Crystal, Symmetry, System, Method, Remark, Result
"silanol-terminated SiO2(101) in the α-cristobalite structure, αOH = 4.9 OH/nm² (single silanols only)", -, "reaction O-SiHCl2* + NH3 → O-SiHCl(NH2)* + HCl (co-reactant's ligand exchange; following O-H* + SiHCl3 → O-SiHCl2* + HCl; the grafted Si is bonded to one O of the surface), A = 1.63 nm² per surface cell", transition-state theory on ωB97M-V//r2SCAN+rVV10 with a CCSD(T) cluster correction, r2SCAN+rVV10 missed its lab check on barriers; the products lie above the transition state, "log₁₀ of the rate of crossing the barrier from the gas, per free site, in s⁻¹, at p = 1 Torr and T = 100 °C 0.8; log₁₀ of the rate of crossing the barrier from the gas, per free site, in s⁻¹, at p = 1 Torr and T = 200 °C 0.8; log₁₀ of the rate of crossing the barrier from the gas, per free site, in s⁻¹, at p = 1 Torr and T = 300 °C 0.8; log₁₀ of the rate of crossing the barrier from the gas, per free site, in s⁻¹, at p = 1 Torr and T = 400 °C 0.8; log10(k/s⁻¹) from the adsorbed state at 100 °C 5.4; log10(k/s⁻¹) from the adsorbed state at 200 °C 6.8"
"SiH4 adsorbed on hydroxylated wurtzite ZnO(10-10), with 3.0 terminal OH, 3.0 bridging OH and 3.0 H2O per nm²", -, "coverage 0.75 per nm², intact", r2SCAN+rVV10, not checked against measurements, "adsorption energy, defined as E(adsorbate/surface) − E(surface) − E(free adsorbate) -0.32 eV"
surface decomposition of MoOI4* to MoI4* + O* on the Si termination of Mo3Si(110), -, -, harmonic transition-state theory on optB88-vdW//rev-vdW-DF2, the same calculation in rev-vdW-DF2 missed its lab check on barriers, "lg(k_fwd/s⁻¹) at 200 °C 8.2; lg(k_fwd/s⁻¹) at 300 °C 9.0; lg(k_fwd/s⁻¹) at 400 °C 9.6; log10 of the reverse rate coefficient in s⁻¹ per surface site at 300 °C, for unit coverages of the reacting species 5.5; base-10 logarithm of the reactive sticking coefficient at 300 °C 0.0"
gas-phase formation of Ti(SiH3)(CH3)Cl2 and SiH3Cl from Ti(CH3)Cl3 and Si2H6 by silylation, -, -, r2SCAN-D4//ωB97X-D3(BJ), not checked against measurements, activation enthalpy at 298 K relative to the separated reactants on the singlet surface 170.3 kJ mol⁻¹
ferroelectric orthorhombic HfO2, -, "Ag hopping between interstitial positions, path: the lowest for long-range travel along one line, charge +1", DFT (r2SCAN), a rival form or path lies close; not checked against measurements, "migration barrier at a hydrostatic volumetric strain of -1.5% 1.305 eV; migration barrier at a hydrostatic volumetric strain of +1.5% 1.180 eV; migration energy at +2% biaxial strain in the (001) plane 1.018 eV; migration barrier Em, uniaxially stressed along [100] to -1% strain 1.342 eV; migration barrier Em, uniaxially stressed along [100] to +1% strain 1.148 eV"
Pd2In, "Pnma, No. 62", "DFT-r2SCAN optimised structure, b0 < a0 < c0", r2SCAN with spin–orbit coupling + Boltzmann transport with a constant mean free path, the same calculation in r2SCAN missed its lab check; the mean Hall coefficient's sign depends on the scattering that is assumed; so anisotropic that a polycrystal's value can lie far from the mean, "low-field ordinary Hall constant at 295 K for a field applied along the a direction (positive if hole-like) 0.876 ×10⁻¹⁰ m³/C; ordinary Hall coefficient R0 at 295 K in a weak field parallel to b (negative for electron-like carriers) -2.89 ×10⁻¹⁰ m³/C; low-field ordinary Hall coefficient RH at 295 K for B ∥ c 1.61 ×10⁻¹⁰ m³/C; orientation-averaged normal Hall coefficient at 295 K (low field, negative for n-type conduction) -0.135 ×10⁻¹⁰ m³/C"
wurtzite AlN, "P63mc, No. 186", "complex of O at the N position and H in an interstitial position, ground-state configuration in each charge state", hybrid DFT (HSE06), not checked against measurements, "ΔEf (q = 0) at a hydrostatic volume change ΔV/V0 = -1.5% 46 meV; ΔEf (q = 0) at a hydrostatic volume change ΔV/V0 = +1.5% -47 meV; E_form(ε_biax = -2%) − E_form(ε_biax = 0), (001) plane, q = 0 -16 meV; E_form(ε_biax = +2%) − E_form(ε_biax = 0), (001) plane, q = 0 -24 meV; formation enthalpy change of the defect in charge state 0 with uniaxial loading along [100] to -1% strain, preferred orientation 0 meV; formation enthalpy change of the defect in charge state 0 with uniaxial loading along [100] to +1% strain, preferred orientation -2 meV"
a-InGaZnO4 (cooling rate 270 K/ps), -, "Ga atom (bonded to 4 O; to 5 O without the defect; 2.21 Å from the defect) at an O vacancy (charge +2; the missing O was bonded to 1 In, 1 Ga and 2 Zn; nearest metals Ga at 2.2 Å, In at 2.4 Å, Zn at 2.7 Å, Zn at 2.9 Å and Ga at 3.3 Å)", LAK on r2SCAN geometries, such values missed their lab check; a learned potential made the glass, nuclear quadrupole coupling constant C_Q of ⁷¹Ga 17.2 MHz
amorphous Al2O3 with 7.2 OH groups/nm², -, "surface O atom (bonded to H and 2 Al; donating an H bond to O; 2.5 Å below the adsorbate-free surface's top heavy atom) beside intact adsorbed pyrrole, areal coverage of 0.90 per square nanometer", PBEsol ΔSCF on r2SCAN+rVV10 geometries, "one small patch, and a learned potential made the glass; the surface is metastable, as it has a lower form; a bond of the surface opens", "O 1s BE (vs. E_vac of the adsorbate-free surface, one-point calibration to experiment) 537.64 eV; oxygen 1s core-electron binding energy shift (ΔCEBE) from the same level in the substrate 1.60 eV"
gas-phase ligand exchange Rh(C2H4)2Cp + Al(CH3)3 → Rh(C2H4)2(CH3) + Al(CH3)2Cp, -, -, PBE0-D3(BJ)//ωB97X-D3(BJ), not checked against measurements, enthalpy change at 298 K from the separated reactants to the singlet activated complex of step 2 of 2 69.5 kJ mol⁻¹
Co, "P63/mmc, No. 194", "close-packed step edges (alternating A/B) on the (0001) face, unreconstructed monatomic steps, vicinal (01-18) surface, terrace width 8.5 Å, averaged over the two alternating steps", LDA on rescaled PBEsol geometries, the same calculation in r2SCAN+rVV10 missed its lab check, step energy per repeat unit along the edge 501 meV; formation energy per unit length of step edge 206.3 meV/Å
diamond cubic Si, Fd-3m, "Se on Si's site next to interstitial O, charge 0, Cs symmetry, local vibrational mode: the highest of 2, an asymmetric Si-O-Si stretch", DFT (r2SCAN), -, fraction of the mode's kinetic energy localized on the defect's O atom 0.80; mode KE fraction on one Si (1.61 Å from defect O) 0.12; mode KE fraction on one Si (1.63 Å from defect O) 0.08; vibration angle of the defect's O atom from a ⟨111⟩ direction 3 °
F on O's site in amorphous In-Ga oxide (In:Ga = 1:5), -, "Fermi level at the conduction band minimum, against ½F2 and ½O2", DD-PBE0, "a learned potential made the glass; not checked against measurements; some of its traps are shallow in r2SCAN, and may ionise in a larger cell", SD of E_form over sites (charge state -1) 0.41 eV
neutral Mn atom interacting with a neutral Fe atom in vacuum, -, lowest-energy electronic state found, scalar-relativistic r2SCAN, -, relative energy E_rel of the second-lowest vs. the lowest electronic configuration found at 0.8 Å 0.14 eV; relative energy E_rel of the second-lowest vs. the lowest electronic configuration found at 0.9 Å 0.20 eV; relative energy E_rel of the second-lowest vs. the lowest electronic configuration found at 1 Å 0.04 eV; relative energy E_rel of the second-lowest vs. the lowest electronic configuration found at 1.1 Å 0.18 eV; relative energy E_rel of the second-lowest vs. the lowest electronic configuration found at 1.2 Å 0.33 eV; relative energy E_rel of the second-lowest vs. the lowest electronic configuration found at 1.3 Å 0.13 eV
the gas-phase reaction Zr(NiPr2)4 → Zr(NHiPr)(NiPr2)3 + propene, -, -, transition-state theory on ωB97M(2)//PBE0-D3(BJ), not checked against measurements, "common logarithm of the unimolecular rate coefficient in the high-pressure limit (s⁻¹), 200 °C -17.4; common logarithm of the unimolecular rate coefficient in the high-pressure limit (s⁻¹), 300 °C -12.0; common logarithm of the unimolecular rate coefficient in the high-pressure limit (s⁻¹), 400 °C -8.3"
"Gd,Ce-codoped m-ZrO2 (P21/c), 6.25% Gd and 3.12% Ce per cation site, compensating V_O on 1.56% of O sites", -, "σ = 0, single SQS configuration, Zr29Gd2CeO63", DFT (r2SCAN), -, mean static dielectric constant at fixed strain 20.9; lowest eigenvalue of the clamped static dielectric tensor 17.6; second-largest principal static permittivity at constant strain 21.8; largest eigenvalue of the static dielectric tensor at fixed strain 23.2
clean Si(001)-(2×1), -, "reaction Ga (adatom) + Si (top layer) → Ga (top layer) + Si (adatom) (incorporation of an adatom), A = 2.36 nm² per surface cell", RPBE//r2SCAN+rVV10, not checked against measurements, E_inc (negative = favorable) 0.30 eV
amorphous 1:3:6 indium-gallium-zinc oxide, -, "O atom (bonded to 1 In, 1 Ga and 1 Zn; to 1 In, 1 Ga and 2 Zn without the defect; 3.86 Å from the defect) at interstitial H (charge +1; as a hydroxyl; nearest metals Zn at 2.4 Å, Zn at 2.5 Å, Zn at 2.6 Å, Zn at 2.8 Å and Zn at 2.9 Å)", HSE06 on r2SCAN geometries, such values missed their lab check; a learned potential made the glass; includes a lasting rearrangement of the glass, electric quadrupole coupling constant C_Q of the O-17 nucleus 3.30 MHz
LuNi2Ge2, "I4/mmm, No. 139", -, RPBE, not checked against measurements, "SF, summed over both spins 27.6 Å⁻²; mean Fermi velocity vF 5.19 ×10⁵ m/s; N(EF) 0.656 states/(eV atom)"
Nb(OH)⁺ + OH + 2e⁻ channel in electron ionization of gas-phase Nb(OH)2, -, -, B2GP-PLYP-D3(BJ)//ωB97X-D3(BJ), not checked against measurements, reaction threshold energy from thermochemistry at 0 K 12.10 eV
RhTe, "P63/mmc, No. 194", -, RPBE, not checked against measurements, a-axis Drude plasma energy squared 27.7 eV²; square of the intraband plasma energy along the c axis 42.1 eV²
the gas-phase silylation AlF3 + SiHCl3 → Al(SiCl3)F2 + HF, -, -, ωB97M-V//ωB97X-D3(BJ), not checked against measurements; the saddle lies below the separated products, activation enthalpy at 298 K relative to the separated reactants on the singlet surface 167.8 kJ mol⁻¹
"reaction Si(GeH3)F2-H + F⁻ (Si-H cleavage, aqueous, SiGe cluster model)", -, "associative pathway, 3 additional explicit waters, etchant concentration 1 mol/L", PBE0-D3(BJ)/SMD//B3LYP-D4, "this method missed its lab check; no saddle was found, so a constrained structure stands in for it; in ωB97M-V/SMD it lies below a neighboring minimum, so is no barrier from that side", G(TS1) − G(separated reactants) for Si–F formation at 25 °C 35.0 kJ mol⁻¹
polar orthorhombic (Pca21) ZrO2 with Te on 12.5% of the cation sites, -, "at zero stress, single quasirandom Zr28Te4O64 supercell without domain walls, tensor axes: 1 long axis, 3 along P (P = 0 in fluorite)", DFT (r2SCAN), not checked against measurements, elastic stiffness constant C44 85 GPa; elastic stiffness constant C55 83 GPa; elastic stiffness constant C66 103 GPa